PBEsol at r²SCAN's lattice predicts that the (P_Si–La_Zr) defect complex in tetragonal ZrSiO4 (I41/amd) (charge -2, C1 symmetry) has an interatomic distance d_P–O from the defect P, averaged over 3 adjacent O atoms of 1.578 Å.